Simulation summary

r2SCAN+D4 gives Al (space group Fm-3m) a calculated electronic band gap of 0.00 eV. Measurements on Al (Fm-3m) find a band gap of 0 eV (a metal, no gap).
PBE0@PBE predicts that Ga6P5As (space group P3m1) (+2.25% shear strain between [0001] and [1-100]) has a calculated electronic band gap of 2.50 eV.
PBE0@PBE predicts that Ba₃MgNb₂O₉ (space group P3̄m1) (under uniaxial strain of -3.6% in the [0001] direction, other dimensions fixed) has a calculated electronic band gap of 5.24 eV.
WC predicts that ORb (space group P6₃/mmc) has a calculated electronic band gap of 2.05 eV.
HSE06@PBE predicts that HfSiO4 (space group F-43m) (-3.6% uniaxial strain along [111], other dimensions held) has a calculated electronic band gap of 6.42 eV. Experiment gives unstrained HfSiO4 (amorphous) a band gap of 6.0 eV.
HSE06 predicts that CdFe2O4 (space group I41/amd) has a calculated electronic band gap of 2.93 eV. In the lab, CdFe2O4 (Fd-3m) shows a band gap of 2.3 eV (n-type).
PBE0@PBE predicts that ClFNa₂ (space group P4/mmm) has a calculated electronic band gap of 7.77 eV.
PBE0@PBE gives CaClH (space group P6₃/mmc) a calculated electronic band gap of 5.81 eV.
PBEsol gives Pb₃S₅SeSn₃ (space group Cm) ((001)-plane biaxial strain: -4.5%) a calculated electronic band gap of 0.00 eV.
revPBE predicts that N₅Nb₃Zr₂ (space group R3̄m) has a calculated electronic band gap of 0.00 eV.
HSE06 gives GaIn₂N₄Sc (space group Pm) (at the lattice parameters of In₂GaAlN₄) a calculated electronic band gap of 2.27 eV.
HSEsol predicts that CuGdO₄Sr (space group I4mm) has a calculated electronic band gap of 0.00 eV.